formula & space group & system & method & remark & result & observed \\
\hline
CrTaO$_{4}$ & Cmmm & (010) surface, thickness t = 13.1 Å & PBEsol & - & average nearest-neighbour interatomic distance 1.940 Å; film thickness t from the outermost nuclear positions 12.42 Å; shortest interatomic distance d$_{min}$ 1.891 Å & - \\
Al$_{2}$Ga$_{4}$P$_{3}$As$_{3}$ & P1 & - & PET-OMat-S (machine-learned potential) & - & formation energy per atom -0.43 eV atom⁻¹ & - \\
CdO & F-43m & (110) surface, 9.1 Å film & r²SCAN+D4 & - & calculated minimum direct band gap 0.772 eV & CdO (Fm-3m): smallest direct gap 2.22 eV (polycrystal, optical, degenerate n-type, annealed at 800 C, Burstein shifted, photocurrent spectroscopy) \\
ordered Zr$_{0.5}$Hf$_{0.25}$Ti$_{0.25}$O$_{2}$ & Immm & $\mathrm{Hf_{Zr}}^{0}$ center, 36-atom supercell, referenced to the pure elements & MACE-MPA-0 (machine-learned potential) & - & ΔE$_{f}$ -0.74 eV & - \\
In4TeSeS2 & Cm & sheet, 1 layer & r²SCAN+D3(BJ) & - & formation energy per atom -0.58 eV atom⁻¹ & - \\
ThGeSe & I4/mmm & $\mathrm{Ga_{Ge}}$ center, 1/10 substitution & PBEsol & doubtful & DOS near E$_{F}$ (about ±0.4 eV) 0.297 states/eV per atom & - \\
NbSn$_{2}$Se$_{6}$ & - & free-standing 2D crystal & PBEsol & - & DOS near E$_{F}$ (about ±0.4 eV) 0.318 states/eV per atom & - \\
RbLaAu4O8 & I-4 & neutral Au interstitial, 28-atom cell & LDA & - & calculated largest eigenvalue gap in the neighborhood of the Fermi level 1.145 eV; calculated energy gap between occupied and unoccupied states 0.000 eV & - \\